DFT results

PBEsol+DMFT predicts that a neutral tin antisite on the chromium site in CrO<sub>2</sub>Sn (space group P6<sub>3</sub>/mmc) (simulation box of 32 atoms) has a largest lasting moment of a d shell in the paramagnet of 2.935 μB and a largest instantaneous moment of a d shell of 3.068 μB.

PBEsol+DMFT predicts that a (100)-oriented Fe<sub>2</sub>GaNi surface (space group I4/mmm) (slab thickness = 5.2 Å) has a largest lasting moment of a d shell in the paramagnet of 2.417 μB and a largest instantaneous moment of a d shell of 2.651 μB.

PBEsol+DMFT gives Sr2ZrMnO6 (space group Fm-3m) (remark: not the ground state) a largest lasting moment of a d shell in the paramagnet of 2.946 μB and a largest instantaneous moment of a d shell of 3.148 μB.

PBEsol+DMFT predicts that silicon on the germanium site (site 1 of 8) in FeGe<sub>8</sub>Y<sub>4</sub> (space group Pmm2) (on 1 of 16 sublattice sites) (remark: doubtful: the cells may differ in a second way, such as a distortion that only some of them made, so their differences needn't come from the stated change) has a largest lasting moment of a d shell in the paramagnet of 0.862 μB and a largest instantaneous moment of a d shell of 1.865 μB.

PBEsol+DMFT predicts that molybdenum on the hafnium site (site 3 of 5) in C<sub>3</sub>Hf<sub>5</sub>N<sub>3</sub>Zr (space group P3m1) (on 1 of 15 sublattice sites) has a largest lasting moment of a d shell in the paramagnet of 0.133 μB and a largest instantaneous moment of a d shell of 1.748 μB.

PBEsol+DMFT predicts that brownmillerite GaMnO<sub>5</sub>Sr<sub>2</sub> has a largest lasting moment of a d shell in the paramagnet of 3.898 μB and a largest instantaneous moment of a d shell of 3.980 μB.

PBEsol+DMFT predicts that a neutral platinum vacancy in Fe<sub>3</sub>Ni<sub>4</sub>Pt (space group I4/mmm) (simulation box of 32 atoms) has a largest lasting moment of a d shell in the paramagnet of 2.621 μB and a largest instantaneous moment of a d shell of 2.818 μB.

PBEsol+DMFT predicts that hollandite-type MnO<sub>2</sub> (remark: not the ground state) has a largest lasting moment of a d shell in the paramagnet of 2.910 μB and a largest instantaneous moment of a d shell of 3.115 μB.

PBEsol+DMFT gives a (100)-oriented AlCrMn surface (space group I4mm) (slab thickness = 5.7 Å) (remark: doubtful: the cell's symmetry or starting geometry may have kept it from a lower structure) a largest lasting moment of a d shell in the paramagnet of 1.244 μB and a largest instantaneous moment of a d shell of 2.349 μB.

PBEsol+DMFT predicts that a neutral Fe-on-Al antisite in Fe4CoAl (space group P4/mmm) (24-atom cell) has a largest lasting moment of a d shell in the paramagnet of 2.297 μB and a largest instantaneous moment of a d shell of 2.619 μB.

PBEsol+DMFT gives A15 Cr<sub>3</sub>Ir a largest lasting moment of a d shell in the paramagnet of 0.452 μB, a largest instantaneous moment of a d shell of 2.053 μB and a mass enhancement of the quasiparticles of 1.428.

PBEsol+DMFT predicts that La2FeZnC (space group P4/mmm) has a largest lasting moment of a d shell in the paramagnet of 0.628 μB and a largest instantaneous moment of a d shell of 1.916 μB.